At the LDA level, a sheet of rhombohedral Cd1 Cl2 in R-3m (thickness of 2 layers) (remark: doubtful) shows a direction-averaged hole mass m_h (harmonic mean) of 1.047 mₑ.

At the GLLB-SC level, monoclinic Cd4 Mg1 Se3 Te5 Zn3 in Pm shows a direction-averaged hole mass m_h (harmonic mean) of 0.266 mₑ.

According to rev-vdW-DF2, a sheet of hexagonal B1 N1 in P-6m2 (thickness of 3 layers) has a direction-averaged hole mass m_h (harmonic mean) of 1.270 mₑ.

At the SCAN level, monoclinic O12 Si3 Ti1 Zr2 in P2 (remark: doubtful) shows a direction-averaged hole mass m_h (harmonic mean) of 2.250 mₑ.

According to SCAN, trigonal Na2 O3 Te1 in P-3 has a direction-averaged hole mass m_h (harmonic mean) of 2.733 mₑ.

According to GGA-PBE, a sheet of Pt2 S4 Se2 Zr1 has a direction-averaged hole mass m_h (harmonic mean) of 1.358 mₑ and an alloy formation energy referenced to the corresponding Zr3Se2S4 and Pt3Se2S4 sheets of 68.44 meV/atom.

At the LDA level, a sheet of rhombohedral Cd1 P1 Se3 in R-3 (1 monolayer) shows a direction-averaged hole mass m_h (harmonic mean) of 0.506 mₑ.

At the GLLB-SC level, monoclinic ordered WSe0.5Te1.5 in C2/m (remark: doubtful) shows a direction-averaged hole mass m_h (harmonic mean) of 0.509 mₑ.